Simulation summary

According to r2SCAN meta-GGA, a (1 1 0) slab of BiO2 (bismuth dioxide) (space group C2/c, no. 15) has an ionization energy of 5.13 eV.